Simulation summary

- 4H-SiC:Al ([Al] = 10^17 cm⁻³, growth temperature 1400 °C, anion share 0.7): our DFT code (r²SCAN) log10 of the p-type carrier density in 1/cm³ 16.73, chemical potential excess over saturation -1.51 eV
- InAs, doped with 10^20 cm⁻³ Cd, grown at 900 °C with anion share 1: VASP (PBEsol with hybrid band edges) log10 of the p-type carrier density in 1/cm³ 19.60, log₁₀ solid solubility (cm⁻³) 20.14, chemical potential excess over saturation -0.0287 eV
- InSe doped to 10^17.68 cm⁻³ with cadmium and grown at 650 °C in 10^0 bar of hydrogen with the anion chemical potential a fraction 0.77 of the way from the anion-poor to the anion-rich limit: VASP (PBEsol with hybrid band edges) log10 of the p-type carrier density in 1/cm³ 1.023, log10 of the compensating charge concentration in cm⁻³ 17.93, log₁₀ solid solubility (cm⁻³) 18.45, chemical potential excess over saturation -0.234 eV
- SnSe, doped with 10^17.5 cm⁻³ Na, grown at 700 °C with anion share 1: VASP (PBEsol with hybrid band edges) log10 of the p-type carrier density in 1/cm³ 19.75, log10 of the compensating charge concentration in cm⁻³ 15.94, chemical potential excess over saturation -0.752 eV
- GaAs, doped with 10^18.5 cm⁻³ Zn, grown at 850 °C with anion share 0.8: VASP (PBEsol) log10 of the p-type carrier density in 1/cm³ 18.50, log10 of the compensating charge concentration in cm⁻³ 15.74, log₁₀ solid solubility (cm⁻³) 20.82, chemical potential excess over saturation -1.08 eV
- BAs with 10^18.45 beryllium dopant atoms per cubic centimetre, synthesized at 900 °C with the anion share set to 1: our DFT code (r²SCAN) log10 of the p-type carrier density in 1/cm³ 18.33, acceptor binding energy 0.0464 eV, log₁₀ solid solubility (cm⁻³) 19.52, chemical potential excess over saturation -0.483 eV
- CuBr with 10^16.5 sodium dopant atoms per cubic centimetre, synthesized at 340 °C with the anion share set to 0.75: VASP (PBEsol with hybrid band edges) log10 of the p-type carrier density in 1/cm³ 16.03, acceptor binding energy 0.238 eV, log10 of the compensating charge concentration in cm⁻³ 19.99, log₁₀ solid solubility (cm⁻³) 18.89, chemical potential excess over saturation -0.291 eV
- potassium-doped SnO with a dopant concentration of 10^20.1 cm⁻³, annealed at 275 °C after growth at 400 °C, an anion share of 1 and a hydrogen partial pressure of 10^−2.5 bar: VASP (PBEsol with hybrid band edges) (remark: hydrogen from H2 or its compound with the anion, whichever gives it the lower chemical potential) log10 of the p-type carrier density in 1/cm³ 20.10, log10 of the compensating charge concentration in cm⁻³ 17.37, log₁₀ solid solubility (cm⁻³) 17.17, chemical potential excess over saturation 0.619 eV
- potassium-doped SnS containing 50 mol% SnSe, with a dopant concentration of 10^18.5 cm⁻³, grown at 400 °C and anion share 0.9: VASP (PBEsol with hybrid band edges) log10 of the p-type carrier density in 1/cm³ 18.71, acceptor binding energy 0.00237 eV, log10 of the compensating charge concentration in cm⁻³ 12.05, chemical potential excess over saturation -0.166 eV
- 4H-SiC:Al,Ge ([Al] = 10^20.2 cm⁻³, [Ge] = 10^19.8 cm⁻³, growth temperature 2075 °C, anion share 0.9): our DFT code (r²SCAN) log10 of the p-type carrier density in 1/cm³ 19.77, acceptor binding energy 0.160 eV, log10 of the compensating charge concentration in cm⁻³ 15.82, chemical potential excess over saturation -0.342 eV
- as-grown Ge:Zn (Zn concentration 10^19.45 cm⁻³, growth at 425 °C): our DFT code (r²SCAN) log10 of the p-type carrier density in 1/cm³ 19.46, acceptor binding energy 0.0203 eV, chemical potential excess over saturation 0.289 eV
- 400 °C-annealed InAs with a GaAs content of 47% and cadmium doping of 10^18.45 cm⁻³ (growth conditions: 800 °C, anion share 0.2, 10^−1 bar hydrogen): VASP (PBEsol) log10 of the p-type carrier density in 1/cm³ 18.53, acceptor binding energy 0.0203 eV, log10 of the compensating charge concentration in cm⁻³ 13.22, chemical potential excess over saturation -0.411 eV
- GaAs with 10^18.05 zinc dopant atoms per cubic centimetre, synthesized at 600 °C with the anion share set to 0.7: VASP (PBEsol with hybrid band edges) log10 of the p-type carrier density in 1/cm³ 17.99, log₁₀ solid solubility (cm⁻³) 19.73, chemical potential excess over saturation -0.598 eV
- Ge, doped with 10^20.29 cm⁻³ Ga, grown at 550 °C: HSE (25% exact exchange in Si, 33% in Ge) defect energies with mass action log10 of the p-type carrier density in 1/cm³ 20.29
- AlAs, doped with 10^19.45 cm⁻³ Be, grown at 900 °C with anion share 0.66 and 10^−1 bar of hydrogen, annealed at 450 °C: our DFT code (r²SCAN) log10 of the p-type carrier density in 1/cm³ 19.45, chemical potential excess over saturation -0.284 eV
- GaSb with 40% AlSb, doped with 10^19.1 cm⁻³ Zn, grown at 520 °C with anion share 0.5 and 10^−3 bar of hydrogen, annealed at 350 °C: VASP (PBEsol with hybrid band edges) log10 of the p-type carrier density in 1/cm³ 19.10, log10 of the compensating charge concentration in cm⁻³ 14.63, log₁₀ solid solubility (cm⁻³) 19.79, chemical potential excess over saturation -0.241 eV